Simulation summary

## monoclinic HfO2 (P2_1/c), N dopant on an O site, charge +2, spin 1/2, on the O site with 3 Hf at a mean 2.08 Å, about C1 symmetry, nucleus: Hf with 7 O at 2.03 to 2.26 Å, 3.09 Å from the atom with the most spin
HSE06 results
net spin on the atom (in its Voronoi cell): 0.010 electrons
net s spin on the atom (in its PAW sphere): 0.001 electrons
net p spin on the atom (in its PAW sphere): 0.001 electrons
net d spin on the atom (in its PAW sphere): 0.007 electrons

## Si, Zn–Cu defect pair (Zn_Si–Cu_i), charge 0, spin 1/2, about Cs symmetry, nucleus: Si with 3 Si at 2.34 to 2.36 Å, 1 Zn at 2.42 Å and 1 Cu at 2.64 Å, 3.93 Å from the atom with the most spin
r2SCAN on HSE06 geometries results
net spin on the atom (in its Voronoi cell): 0.004 electrons

## beta-N4Si3, C–P defect pair (C_N–P_Si), charge -1, spin 1/2, on the N site with 3 Si at a mean 1.74 Å, about Cs symmetry, nucleus: Si with 4 N at 1.71 to 1.74 Å, 5.87 Å from the atom with the most spin, mean of 2 alike
DD-PBE0 on HSE06 geometries results
remark: this charge is never the stable one
net spin on the atom (in its Voronoi cell): 0.006 electrons

## low quartz (O2Si), B–F defect pair (B_Si–F_i), charge -1, spin 1/2, about C1 symmetry, nucleus: Si with 1 F at 1.64 Å and 4 O at 1.64 to 1.85 Å, 1.66 Å from the atom with the most spin
HSE06 results
net spin on the atom (in its Voronoi cell): -0.012 electrons
net s spin on the atom (in its PAW sphere): -0.006 electrons
net p spin on the atom (in its PAW sphere): -0.006 electrons
net d spin on the atom (in its PAW sphere): 0.002 electrons

## 4H-SiC (P63mc), interstitial H, 4H polytype, charge 0, spin 1/2, about C3v symmetry, nucleus: Si with 4 C at 1.88 to 1.90 Å, 3.65 Å from the atom with the most spin, mean of 3 alike
HSE06 results
remark: this charge is never the stable one
net spin on the atom (in its Voronoi cell): 0.005 electrons
net s spin on the atom (in its PAW sphere): 0.001 electrons
net p spin on the atom (in its PAW sphere): 0.001 electrons
net d spin on the atom (in its PAW sphere): 0.001 electrons

## zinc blende GeSi (F-43m), vacancy on the Ge sublattice, an ordered alloy, charge -2, spin 1, about D2d symmetry, nucleus: Si with 4 Ge at 2.40 to 2.41 Å, 4.19 Å from the atom with the most spin, mean of 8 alike
HSE06 results
remark: a lower, rearranged state exists; the state is in doubt
net spin on the atom (in its Voronoi cell): 0.018 electrons
net s spin on the atom (in its PAW sphere): 0.001 electrons
net p spin on the atom (in its PAW sphere): 0.007 electrons